DFT results

HSE06 hybrid DFT run on Pd₂SbSn₄ (space group R-3m, no. 166), (10-11) facet, d_slab = 7.7 Å finished: work function = 4.21 eV